Simulation summary

optB88-vdW//rev-vdW-DF2 gives the reaction Ni(EtCp)* + O* → Ni(cyclo[C(CHCH3)CHCHCHCH])* + OH* on Ni(111) (remark: this method puts whole depositions too far uphill) a Δ<sub>r</sub>E for separately adsorbed species of 0.30 eV.
ωB97M-V//ωB97X-D3(BJ) gives gaseous Mn(CO)5 (name: pentacarbonylmanganese) an energy of the optimised cation relative to the vertically ionised molecule of -0.40 eV and a ΔE for anion relaxation from the neutral equilibrium structure of -0.48 eV.
HSE06-D3(BJ)//r²SCAN+rVV10 predicts that MoO2Cl2 adsorbed on a full inhibitor layer of (dimethylamino)trimethylsilane (bound by SiMe3(NMe2) → SiC3H9* + C2H6N*; 0.7 per nm²) on a-SiO<sub>2</sub> in the dried state (surface concentration of free OH: 1.4/nm²) with Si sites that are strained and exposed (surface cell area 1.45 nm²) (remark: not checked against measurements; one patch of a glass that a learned potential made; the slab has a lower form) has a molecular adsorption energy (negative if bound) of -1.02 eV.
r2SCAN gives TaN in P-6m2 (WC-type structure, in tension along [10-11], other stresses relaxed) (remark: this method missed its lab check) a tensile σ<sub>ideal</sub> (first true-stress peak) of 38.8 GPa and an ideal strength normalized by Young's modulus of 0.066.